formula; method; remark; result
single Ni adatom at an A step (with a square microfacet) of Ti(0001); transition-state theory on r²SCAN+rVV10 with PBEsol's prefactor; this method missed its lab check on barriers; "interlayer mass-transport rate per path, hopping mechanism, downward, at 25 °C 5.5e-08 s⁻¹; interlayer mass-transport rate per path, hopping mechanism, downward, at 100 °C 0.00051 s⁻¹; interlayer mass-transport rate per path, hopping mechanism, downward, at 250 °C 17 s⁻¹; interlayer mass-transport rate per path, hopping mechanism, downward, at 400 °C 5400 s⁻¹"
adsorbed Rh monomer at a type-B step (triangular microfacet) on Pd(111); transition-state theory on PBEsol; "the same calculation in r2SCAN+rVV10 missed its lab check on barriers; the adatom is metastable, as it's lower once it enters or rearranges the surface"; "interlayer mass-transport rate per path, hopping mechanism, downward, at 25 °C 0.18 s⁻¹; interlayer mass-transport rate per path, hopping mechanism, downward, at 100 °C 76 s⁻¹; interlayer mass-transport rate per path, hopping mechanism, downward, at 250 °C 75000 s⁻¹; interlayer mass-transport rate per path, hopping mechanism, downward, at 400 °C 3.4e+06 s⁻¹"
a single In adatom at a close-packed step of Ni(100); transition-state theory on r²SCAN+rVV10 with RPBE's prefactor; this method missed its lab check on barriers; "interlayer mass-transport rate per path, hopping mechanism, downward, at 25 °C 140 s⁻¹; interlayer mass-transport rate per path, hopping mechanism, downward, at 100 °C 15000 s⁻¹; interlayer mass-transport rate per path, hopping mechanism, downward, at 250 °C 3.2e+06 s⁻¹; interlayer mass-transport rate per path, hopping mechanism, downward, at 400 °C 6.3e+07 s⁻¹"
single Ru adatom at a square-microfaceted A step of Ru(0001) whose edge has Si in every third site; transition-state theory on PBEsol; "the same calculation in r2SCAN+rVV10 missed its lab check on barriers; functionals disagree on its spin; the added element's arrangement is assumed"; "interlayer mass-transport rate per path, hopping mechanism, downward, at 25 °C 0.040 s⁻¹; interlayer mass-transport rate per path, hopping mechanism, downward, at 100 °C 24 s⁻¹; interlayer mass-transport rate per path, hopping mechanism, downward, at 250 °C 35000 s⁻¹; interlayer mass-transport rate per path, hopping mechanism, downward, at 400 °C 2e+06 s⁻¹"
single Ir adatom at an A step (with a square microfacet) of Pt(111); transition-state theory on r²SCAN+rVV10 with PBEsol's prefactor; "this method missed its lab check on barriers; functionals disagree on its spin; the slab's magnetism may be an artefact"; "interlayer mass-transport rate per path, hopping mechanism, downward, at 25 °C 5300 s⁻¹; interlayer mass-transport rate per path, hopping mechanism, downward, at 100 °C 290000 s⁻¹; interlayer mass-transport rate per path, hopping mechanism, downward, at 250 °C 2.8e+07 s⁻¹; interlayer mass-transport rate per path, hopping mechanism, downward, at 400 °C 3.5e+08 s⁻¹"
single Zn adatom at a close-packed step of fcc Co(100); transition-state theory on r²SCAN+rVV10 with RPBE's prefactor; this method missed its lab check on barriers; "interlayer mass-transport rate per path, hopping mechanism, downward, at 25 °C 1.3e+06 s⁻¹; interlayer mass-transport rate per path, hopping mechanism, downward, at 100 °C 2.6e+07 s⁻¹; interlayer mass-transport rate per path, hopping mechanism, downward, at 250 °C 8.3e+08 s⁻¹; interlayer mass-transport rate per path, hopping mechanism, downward, at 400 °C 5.7e+09 s⁻¹"
adsorbed Zn monomer at a type-B step (triangular microfacet) on Al(111); transition-state theory on PBEsol with r²SCAN+rVV10's prefactor; the same calculation in r2SCAN+rVV10 missed its lab check on barriers; interlayer mass-transport rate per path, hopping mechanism, downward, at 25 °C 3.9e+10 s⁻¹
single Zr adatom at a close-packed step on vicinal Ir(100); transition-state theory on r²SCAN+rVV10; this method missed its lab check on barriers; "interlayer mass-transport rate per path, hopping mechanism, downward, at 25 °C 1.5e-18 s⁻¹; interlayer mass-transport rate per path, hopping mechanism, downward, at 100 °C 1.8e-12 s⁻¹; interlayer mass-transport rate per path, hopping mechanism, downward, at 250 °C 1.5e-05 s⁻¹; interlayer mass-transport rate per path, hopping mechanism, downward, at 400 °C 0.10 s⁻¹"